Simulation summary

(0001) surface of LaF3, reaction La(acnac)2* + F* → La vacancy + LaF(acnac)2(g) (acnac = 4-iminopent-2-en-2-olate) at a top La atom (originally bonded to 9 F), 1.33 nm² cell / ωB97M-V//r2SCAN+rVV10 (remark: not checked against measurements; a state may be metastable) / desorption energy of the etch product: 5.97 eV
amorphous oxide with a metal composition of In:Ga:Zn = 10:1:1, Zn atom (neighbours O at 1.81, 1.88 and 1.98 Å; nearest metal In at 2.94 Å; 2.48 Å from the defect) at an O vacancy (charge +2; the missing O was bonded to 2 In and 1 Zn; nearest metals In at 2.4 Å, Zn at 2.5 Å, In at 2.6 Å, In at 3.3 Å and In at 3.6 Å) / HSE06 on r2SCAN geometries (remark: such values missed their lab check; a learned potential made the glass; the structure isn't a minimum in HSE06; includes a lasting rearrangement of the glass) / quadrupole coupling C_Q of ⁶⁷Zn: 50.9 MHz / field-gradient asymmetry η: 0.82
gas-phase abstraction Mo((CH3)3CN)2Cl2 + CH3 → Mo((CH3)3CN)2Cl + CH3Cl / PBE0-D3(BJ)//ωB97X-D3(BJ) (remark: the same calculation in ωB97M-V missed its lab check on transition metals' reaction enthalpies) / reaction enthalpy at 298 K: 60.3 kJ/mol
gas-phase ligand-exchange reaction WOF4 + SiH2Cl2 → WH(O)F3 + SiHCl2F / ωB97X-D3(BJ) / reaction entropy at 298 K and 1 bar: 19.8 J/(mol K) / zero-point contribution to the reaction enthalpy: 0.5 kJ/mol
amorphous InGaO_x (In/Ga = 1/5), O atom (neighbours Ga at 1.83 Å (which has 4 O), Ga at 1.95 Å (5 O), In at 2.07 Å (4 O); 2.74 Å from the defect) at an O vacancy (charge +2; the missing O was bonded to 1 In and 2 Ga; nearest metals Ga at 2.2 Å, Ga at 2.4 Å, Ga at 2.8 Å, Ga at 2.8 Å and In at 2.9 Å) / HSE06 ΔSCF on r2SCAN geometries (remark: not checked against measurements; a learned potential made the glass; without the cell's charged background, about 0.2 eV higher per unit of positive charge) / core-level O 1s binding-energy shift (relative to its element's mean in the defect-free film): 0.45 eV
clean monoclinic HfO2(-111), reaction CCTBA → CO* + C11H10Co2O5* (dissociative adsorption), 1.31 nm² cell / r2SCAN+rVV10 / length of the new Co-O bond in the product: 2.13 Å / length of the new C-Hf bond in the product: 2.51 Å
α-cristobalite SiO2(101) slab with 4.9 Si-bound CH3 per nm² of surface, Ru atom (in O4Ru; bonded to 4 O) of reacted RuO4 (turned into CH3O4Ru (with CH3 from the slab, on Si)), coverage 0.61 per nm² / HSE06 ΔSCF on r2SCAN+rVV10 geometries (remark: not checked against measurements; other products may be lower; less sure, as electrons probably drifted into a level that the hole pulls down; less sure for a transition metal in a compound) / core-level Ru 3d5/2 binding-energy shift (relative to Ru bonded to 4 O in gaseous RuO4): -4.42 eV
HF attack on the Si–H bond of SiF3-H in aqueous solution, with H3O⁺ present, 3 further explicit waters, etchant at 1 mol/L, its parts already together, associative path / LC-ωPBE-D3(BJ)/SMD//B3LYP-D4 (remark: this method missed its lab check; the change with temperature is unreliable) / log10 of the Eyring rate per bond in s⁻¹ (80 °C, 1 mol/L of preassociated etchant): 0.1
wurtzite AlN [P63mc], B on Al's site next to Sc on Al's site, charge -1, spin 1/2, about C1 symmetry, nucleus: Al with 4 N at 1.82 to 1.90 Å, 3.25 Å from the atom with the most spin / PBEsol on HSE06 geometries (remark: the isotropic part lacks core polarization) / isotropic ²⁷Al hyperfine coupling a: 60.8 MHz / axial ²⁷Al hyperfine coupling b (A∥ = a + 2b): 1.39 MHz
hydrogenated a-Si containing 10 atomic percent hydrogen (represented by H12Si108), reaction Si-H + NH3 → Si-NH2 + H2 of one molecule with one Si-H bond, at one 1.5 Å bond picked for a low transition state, with the attacked Si bonded to H at 1.50, Si at 2.32, Si at 2.36 and Si at 2.37 Å, and the leaving H to 1 Si / r2SCAN+rVV10 (remark: barely checked against measurements; a learned potential made the glass; some cells of the glass have a lower form; probably about 0.2 eV too low, to judge by coupled cluster on molecules; the highest of 2 saddles) / transition-state energy (relative to the free gas and the empty glass): 0.68 eV
reactant complex of the gas-phase ligand exchange Ni(tmeda)Cl2 + AlI3 → Ni(tmeda)ClI + AlClI2, triplet; tmeda: tetramethylethylenediamine / PW6B95-D3(BJ)//ωB97X-D3(BJ) (remark: not checked against measurements) / enthalpy at 298 K relative to the separated reactants: -123.2 kJ/mol
ordered Hf0.5Zr0.5O2 [Pc, No. 7], Ta_Hf–La_Zr, polar orthorhombic phase, Hf and Zr in alternate (001) planes, charge 0, atom: O with 1 Ta at 1.93 Å, 1 Hf at 2.24 Å and 1 Zr at 2.28 Å, 1.9 Å from the defect / HSE06 ΔSCF on r2SCAN geometries (remark: such values missed their lab check) / core-level O 1s binding-energy shift (relative to the same site in the perfect crystal): 0.43 eV / core-level O 1s binding-energy shift (relative to the mean over O's sites in the perfect crystal): 0.19 eV
amorphous GaZnO_x (Ga/Zn = 5/1), O atom (bonded to 4 Ga; 3.73 Å from the defect) at interstitial H (charge -1; as H on metal; nearest metals Ga at 1.7 Å, Zn at 1.7 Å, Ga at 3.0 Å, Ga at 3.1 Å and Ga at 3.2 Å) / r2SCAN (remark: such values missed their lab check; a learned potential made the glass; usually not the lowest form at this charge; includes a lasting rearrangement of the glass) / quadrupole coupling C_Q of ¹⁷O: -2.12 MHz / field-gradient asymmetry η: 0.86
amorphous In-Ga-Zn oxide (In:Ga:Zn = 3:2:1), Ga atom (bonded to 5 O; 2.92 Å from the defect) at interstitial H (charge -1; as H on metal; nearest metals In at 1.8 Å, In at 1.9 Å, Ga at 2.9 Å, Ga at 3.0 Å and Ga at 3.1 Å) / HSE06 on r2SCAN geometries (remark: such values missed their lab check; a learned potential made the glass; usually not the lowest form at this charge; includes a lasting rearrangement of the glass) / quadrupole coupling C_Q of ⁷¹Ga: -8.4 MHz
monoclinic ZrO2, La_Zr–Hf_Zr, charge -1, atom: Hf with 7 O at 2.06 to 2.21 Å, part of the defect / r2SCAN / Bader charge of Hf (ground state): 2.65 e
acac/Ni2Al3(10-11) (Al-terminated), 1.93 nm² cell, acac: acetylacetonate / RPBE//rev-vdW-DF2 (remark: not checked against measurements; at best metastable in rev-vdW-DF2; a forced packing, past saturation) / mean formation energy per adsorbate (4.1 per nm², against CH4(g), H2O(g) and H2(g)): 6.05 eV
amorphous GaZnO_x (Ga/Zn = 2/1), H atom (neighbours Ga at 1.57 Å (which has 4 O); nearest O at 2.52 and 2.59 Å) at interstitial H (charge -1; as H on metal; nearest metals Ga at 1.6 Å, Ga at 2.5 Å, Ga at 2.9 Å, Ga at 3.0 Å and Ga at 3.2 Å) / LAK on r2SCAN geometries (remark: such values missed their lab check, which had only other elements; a learned potential made the glass; usually not the lowest form at this charge) / quadrupole coupling C_Q of ²H: 0.071 MHz / field-gradient asymmetry η: 0.16
CH3N(CH3)CH2C(CH3)O elimination step Cu(CH3N(CH3)CH2C(CH3)O)* ⟶ Cu* + CH3N(CH3)CH2C(CH3)O* on an η2-CuAl(001) slab with mixed Al/Cu termination (lattice axes b < c < a) / RPBE//rev-vdW-DF2 (remark: the saddle has no imaginary mode on a rigid slab) / activation barrier from the adsorbed reactant: 0.66 eV
an extra Ga atom in hydrogenated amorphous silicon carbonitride (SiCN:H) with 21% H, Fermi level at mid-gap / PBEsol on r2SCAN geometries (remark: not checked against measurements; the glass is a bond-switching model; the guest binds to a flaw of the glass in some cells) / most stable charge state: 1 e
a-InGaZnO4 with 6.9 surface OH sites per nm², band of the bend of OH bonded to Ga and In (one mode per cell) at the reacting site before the step O-H* + SiH3(NiPr2) → O-SiH3* + HNiPr2, 1.2 nm² cell / rev-vdW-DF2 (remark: such values missed their lab check in r2SCAN+rVV10; one small patch, and a learned potential made the glass) / harmonic wavenumber: 918 cm-1
aqueous species Ce(C7H3NO4)(H2O)6⁺, capped square antiprismatic, doublet, ligand bound by 2 carboxyl O and 1 ring N; ligand, in any protonation state: dipicolinate / B3LYP-D4/C-PCM with no outer waters / shortest bond length from Ce to the ligand's carboxyl O: 2.461 Å / longest bond length from Ce to the ligand's carboxyl O: 2.476 Å / bond length from Ce to the ligand's ring N: 2.611 Å / shortest bond length from Ce to water: 2.613 Å / longest bond length from Ce to water: 2.651 Å
Si-H bond of SiF3-H broken by aqueous HF2⁻ in the presence of NH4⁺, 3 further explicit waters, etchant at 1 mol/L, its parts already together, associative path / ωB97M-V/C-PCM//B3LYP-D4 (remark: this method missed its lab check; the change with temperature is unreliable; rough, as its top isn't a saddle) / log10 of the Eyring rate per bond in s⁻¹ (80 °C, 1 mol/L of preassociated etchant): 6.2
α-Al2O3 [R-3c, No. 167], N_O–C_O, charge +2, C1 symmetry, atom: the defect's N, with 1 C, 4 Al and 1 O as neighbours / r2SCAN / single-atom (Einstein) wavenumber (stiffest axis, with all other atoms held): 834 cm-1 / single-atom (Einstein) wavenumber (middle axis, with all other atoms held): 736 cm-1 / single-atom (Einstein) wavenumber (softest axis, with all other atoms held): 579 cm-1
IrSi [Pnma, No. 62], Ti_Si, rich limits set by the pure elements or spontaneous vacancies, ignoring other compounds / RPBE on r2SCAN geometries (remark: not checked against measurements) / solution energy (Ir-rich, Ti from bulk Ti): -0.90 eV / solution energy (Si-rich, Ti from bulk Ti): 0.43 eV
oxidative attack of the ClO⁻ ion in water on the Si–Si bond of SiH2-Si at a (100)-type edge of the hydrogen-terminated Si10 cage model of silicon, 3 further explicit waters, etchant at 1 mol/L, multistep oxidation / LC-ωPBE-D3(BJ)/SMD//B3LYP-D4 (remark: this method missed its lab check) / Gibbs energy of the reactant complex relative to the separated reactants (25 °C): 40.3 kJ/mol / Gibbs energy of the first transition state relative to the separated reactants (Si-O forms, 25 °C): 53.8 kJ/mol / Gibbs energy of the intermediate relative to the separated reactants (adduct, 25 °C): 50.5 kJ/mol / Gibbs energy of the second transition state relative to the separated reactants (Si-O forms, Si-Si breaks and O-Cl breaks, 25 °C): 89.6 kJ/mol / Gibbs energy of the product complex relative to the separated reactants (25 °C): -402.1 kJ/mol
gas-phase reaction Pt(CH3)2(CO)2 + HBr → Pt(CH3)Br(CO)2 + CH4 / PBE0-D3(BJ)//ωB97X-D3(BJ) (remark: the same calculation in ωB97M-V missed its lab check on activation energies) / activation enthalpy at 298 K (from separated reactants, singlet path): 54.4 kJ/mol
F-43m InP host with antimony incorporated at 1.56% of the phosphorus lattice positions (3.1×10²⁰ cm⁻³), periodic array of neutral dopants, at the undoped r2SCAN+rVV10 lattice, no spin-orbit coupling / TASK on r2SCAN geometries (remark: not checked against measurements) / shift of the valence band edge on doping (aligned at the host's cores): 0.045 eV / spectral weight kept by the valence band edge: 95 % / share of the valence band edge on Sb: 5.7 % / shift of the conduction band edge on doping (aligned at the host's cores): 0.013 eV / spectral weight kept by the conduction band edge: 98 % / share of the conduction band edge on Sb: 0.4 %
amorphous oxide with a metal composition of In:Ga:Zn = 1:1:4, Zn atom (with a share of the trapped electrons; neighbours O at 1.96, 1.99 and 2.04 Å; nearest metal Zn at 2.48 Å; 2.11 Å from the defect) at an O vacancy with one H 3.8 Å away (charge -1; as H on metal; the missing O was bonded to 1 In, 1 Ga and 2 Zn; the metals nearest to the vacant site are Zn at 1.6 Å, In at 1.6 Å, Zn at 2.1 Å, Zn at 2.4 Å and Ga at 2.9 Å) / r2SCAN (remark: not checked against measurements; a learned potential made the glass; it may ionize in a larger cell; metals trap two of the electrons, and in HSE06 such forms are almost never as stable as charge +1; without the cell's charged background, about 0.2 eV higher per unit of positive charge; with the core hole its sign may differ) / initial-state Zn 1s binding-energy shift (relative to its element's mean in the defect-free film): 0.64 eV / initial-state Zn 1s binding-energy shift (relative to the same atom without the defect): 0.82 eV
the gas-phase dissociation NbCl5(C2H4)⁻ → NbCl4(C2H4) + Cl⁻ / ωB97M-V//ωB97X-D3(BJ) (remark: not checked against measurements) / dissociation energy at 0 K: 2.52 eV
hydroxylated bixbyite In2O3(111), with 3.4 bridging OH per nm², C atom (in C6H18HfN3; bonded to 3 H and N; one of 6 alike) of the adsorbed product of the step O-H* + Hf(NMe2)4 → O-Hf(NMe2)3* + HNMe2, coverage 0.56 per nm² / r2SCAN ΔSCF on r2SCAN+rVV10 geometries (remark: not checked against measurements; the product may have lower forms) / core-level C 1s binding-energy shift (relative to C bonded to 3 H and N in gaseous Hf(NMe2)4, a mean over 8 such atoms): -1.35 eV / initial-state part of the C 1s shift (relative to C bonded to 3 H and N in gaseous Hf(NMe2)4, a mean over 8 such atoms): -0.45 eV / final-state (screening) part of the C 1s shift (relative to C bonded to 3 H and N in gaseous Hf(NMe2)4, a mean over 8 such atoms): -0.90 eV
Cu atom inserted into amorphous W4N, relaxed from the largest voids, mean over sites / PBEsol on r2SCAN geometries (remark: the same calculation in r2SCAN missed its lab check; a learned potential made the glass; single hops understate the barrier to diffusion) / barrier of the easiest single hop: 1.59 eV
HfSiO4 [I41/amd], interstitial He, in the lowest form on its migration path / HSE06 (remark: not checked against measurements) / lowest principal value of the elastic dipole (positive if it expands the crystal) (charge 0): 0.6 eV / middle principal value of the elastic dipole (positive if it expands the crystal) (charge 0): 2.3 eV / highest principal value of the elastic dipole (positive if it expands the crystal) (charge 0): 6.5 eV